With r²SCAN, we obtain for the (N_P + H_i) complex in cubic InP in F-43m (charge +1, atom: P with 4 In at 2.49 to 2.60 Å, 3.8 Å from the defect) a QTAIM atomic charge of P in the ground state of -0.81 e and a change in P Bader charge relative to the perfect crystal of 0.01 e.